Pb substituting for Bi (next to 1 Se and 5 Te) in BiSbSeTe2 (P1) (1 in 6) was studied in PET-OMat-S+D3(BJ) (machine-learned potential), where its substitution energy equals -0.11 eV.